Computed values

SnNbO4 (tin niobium oxide) [Cmmm], (221) surface plane by r2SCAN+rVV10 => E_vac − E_VBM 6.07 eV
Zr2ScN2Te [P63/mmc] by DFT-r2SCAN => crystal density 6.91 g/cm³, energy relative to competing phases 268 meV atom⁻¹, cohesive energy 6.04 eV per atom, N(EF) 0.66 per eV per atom
KBa3Ir6O19 (potassium barium iridium oxide) [R3], neutral O vacancy (V_O), O-rich by DFT-r2SCAN => formation energy 0.34 eV
In6AsP5 [P3m1] by HSE06 with spin-orbit coupling => HSE06 direct–fundamental gap difference including SOC 0.00 eV, decrease in the HSE06 bandgap on including SOC 0.10 eV